{"compound": "trigonal PtS4Sn", "space_group": "P3m1", "system": "-2% (0001) biaxial strain", "method": "B3LYP", "calculated band gap [eV]": 2.00}
{"compound": "cubic LiRhTaTl", "space_group": "F-43m", "method": "DFT-HSE06", "calculated band gap [eV]": 1.61}